Ag2IrBr6 in #225 was studied in AM05, where its formation energy from the elements equals -0.03 eV/atom.

Cr4BC in #97 (+1.6% biaxial strain in the (001) plane) was studied in r2SCAN, where its mean density of states in a window of roughly ±0.2 eV centred on EF equals 0.788 states/eV per atom, its strain energy equals 8.109 meV atom⁻¹ and its mean biaxial stress (tension positive) equals 8.886 GPa.

Co3Pt in #139 (-3% uniaxial strain along [001]) was studied in MACE-MPA-0 (machine-learned potential), where its strain energy equals 8.029 meV atom⁻¹ and its longitudinal stress in uniaxial tension (+) or compression (−) equals -6.688 GPa.

Within HSE06@PBE, CsLaS2 in R-3m (+1.6% biaxial strain in the (11-20) plane, other dimensions held) is found to have a theoretical VBM–CBM gap of 3.36 eV.

AuGaS2 in #84 was studied in PBEsol, where its second-order elastic constant C33 equals 59.95 GPa, its second-order elastic constant C44 equals 4.60 GPa, its Poisson's ratio (Voigt–Reuss–Hill average) equals 0.226, its polycrystalline longitudinal elastic wave velocity vl equals 1.761 km/s, its vt (polycrystal) equals 1.048 km/s and its Debye temperature ΘD from the average sound velocity equals 114.1 K.

Within r2SCAN+rVV10, GeSi2C3 in #156 is found to have a theoretical VBM–CBM gap of 0.00 eV.

C12H11Cl3CoN6 in #2 (at 2 GPa) was studied in r2SCAN+SOC, where its magnetization M equals 0.09 μ_B/atom.

Within HSE06, InGa4P2As3 in Imm2 (-1% uniaxial strain along [010]) is found to have a theoretical VBM–CBM gap of 1.45 eV.